Simulation summary

DFT (PBEsol) gives Lu4SeS3 (Cmmm) a density of states within about 0.2 eV of the Fermi level of 0.353 states/eV per atom.

r2SCAN meta-GGA predicts that CsNaOsO4 (I-4) has an energy of formation of -1.44 eV/atom.